When TlGaF6(01-12) in R-3 is calculated with HSE06, as a correction to r²SCAN+rVV10, the ionization potential from the HSE06 hybrid functional is 11.93 eV and the HSE06 electron affinity is 6.91 eV.
We ran HSE06, as a correction to r²SCAN+rVV10 on AlVO3(01-12) in R-3 and found that its ionization potential from the HSE06 hybrid functional is 5.50 eV and its HSE06 electron affinity is 3.11 eV.
We ran HSE06, as a correction to r²SCAN+rVV10 on the (010) surface of Sr3CaHf4O12 in Pm (remark: from the mean of two faces 1.4 eV apart) and found that its ionization potential from the HSE06 hybrid functional is 6.08 eV and its EA (HSE06, most stable surface) is 0.17 eV.
We ran HSE06, as a correction to r²SCAN+rVV10 on SrGa2As2O7(0001) in R32 (atoms: as cut) and found that its ionization potential from the HSE06 hybrid functional is 2.57 eV and its HSE06 electron affinity is -2.82 eV.
When the (110) surface of CdSiP2 in I-42d is calculated with HSE06, as a correction to r²SCAN+rVV10, the ionization potential from the HSE06 hybrid functional is 5.81 eV and the HSE06 electron affinity is 3.83 eV.
When Cu2InGaTe4(110) in I-4 is calculated with HSE06, as a correction to r²SCAN+rVV10, the ionization potential from the HSE06 hybrid functional is 5.16 eV and the EA (HSE06, most stable surface) is 3.74 eV.
When layered alpha-lithium aluminium oxide(10-14) is calculated with HSE06, as a correction to r²SCAN+rVV10, the ionization potential from the HSE06 hybrid functional is 7.02 eV and the EA (HSE06, most stable surface) is -1.89 eV.
When In6IrO12(0001) in R-3 is calculated with HSE06, as a correction to r²SCAN+rVV10, the ionization potential from the HSE06 hybrid functional is 7.49 eV and the EA (HSE06, most stable surface) is 5.61 eV.